Calculations on the N-O pair (N off-centre on a vacant Ni site and O off-centre on a vacant Ni site) in NiSi (Pnma) (MnP type structure, 96-site supercell, 3.24 Å apart, on lattice sites 3.34 Å apart, sharing 1 host neighbour, N beside 3 Si and 1 Ni, O beside 3 Si) with DFT (r2SCAN) yield a minimum O-Si distance of 1.74 Å and an O off-site displacement of 1.12 Å.